{"formula": "monoclinic Ge2AsP", "sg": "Cm", "case": "nanosheet, N = 2 layers", "xc": "PBE0@PBE", "computed energy band gap [eV]": 1.90}
{"formula": "ScBC", "case": "(11-20) thin film, approximately 7 Å thick, with Hf on the outermost Sc sites", "xc": "PBEsol", "computed energy band gap [eV]": 0.00}
{"formula": "monoclinic Al3Ga2P3As2(010) slab", "sg": "Cm", "case": "slab thickness = 5.9 Å", "xc": "PBEsol", "computed energy band gap [eV]": 0.30}
{"formula": "Ga3Al2PSbAs3", "sg": "Cm", "xc": "HSE06@PBE", "computed energy band gap [eV]": 1.14}
{"formula": "monoclinic CuCo(001) slab", "sg": "P2/m", "case": "slab thickness = 6.1 Å", "xc": "RPBE", "computed energy band gap [eV]": 0.00}
{"formula": "monoclinic SnZrS4", "sg": "P2/m", "case": "nanosheet, 1L nanosheet", "xc": "optB88-vdW", "computed energy band gap [eV]": 0.18}
{"formula": "tetragonal MgGeP2 (magnesium germanium phosphide)", "sg": "I-42d", "case": "(110) facet, slab thickness = 6.1 Å", "experimental value": "bulk MgGeP2 (sphalerite, F-43m): band gap = 2.0 eV", "xc": "HSE06@PBE", "computed energy band gap [eV]": 1.27}
{"formula": "monoclinic AlTlBr4", "sg": "C2/m", "xc": "PBE0@PBE", "computed energy band gap [eV]": 4.12}
{"formula": "rutile (titanium dioxide)", "case": "(110) facet, slab thickness = 13.0 Å", "experimental value": "bulk TiO2 (rutile, P42/mnm): band gap = 3.0 eV (bulk)", "xc": "LDA", "computed energy band gap [eV]": 2.03}
{"formula": "Pt3ZrSeS7", "case": "nanosheet", "xc": "r²SCAN", "computed energy band gap [eV]": 1.23}
{"formula": "NaMgF3", "sg": "Pnma", "case": "(001) surface, 8.0 Å film", "xc": "r²SCAN", "computed energy band gap [eV]": 6.75}
{"formula": "PbSe", "sg": "Cmcm", "experimental value": "PbSe (phase not stated): band gap = 0.27 eV (300 K, at L point)", "xc": "HSE06@PBE", "computed energy band gap [eV]": 1.13}